DFT results

With r²SCAN+rVV10, we obtain for the reaction Cl* → Cl(g) (desorption of a radical) at a surface As atom on otherwise clean GaAs(001)-c(4×4)β (a neighbouring As bears nothing, the dimer is the middle one of its block, 1.28 nm² cell) (remark: the surface rearranged as it relaxed) a length of the As-Cl bond before it breaks of 2.23 Å.